Calculated properties

| Crystal | Space group | System | Method | Result |
|---|---|---|---|---|
| RuCoGeSi | P21 | - | SevenNet-l3i5 (machine-learned potential) | lowest optical phonon frequency at Γ (imaginary shown as negative) 102.9 cm^-1 |
| AgCrP2Se6 | C2 | sheet, 1 layer | r²SCAN | EA 4.6 eV |
| rhombohedral Ca$_2$O$_8$Pt$_3$ | No. 166 | - | LDA | formation energy -1.7 eV/atom |
| PtCoAl | I4mm | - | MACE-MPA-0 (machine-learned potential) | volume 13 Å³ per atom |